Simulation summary

formula; method; remark; log10 of the forward rate coefficient in s⁻¹ at 200 °C; log10 of the forward rate coefficient in s⁻¹ at 300 °C; log10 of the forward rate coefficient in s⁻¹ at 400 °C
the reaction SiClI2* → SiClI* + I* on Si-terminated C49-TiSi2(021) (axes a < c < b); harmonic transition-state theory on rev-vdW-DF2; "this method missed its lab check on barriers; the surface itself rearranges; an adsorbate has partly split; further bonds break past the saddle"; 10.8; 11.1; 11.3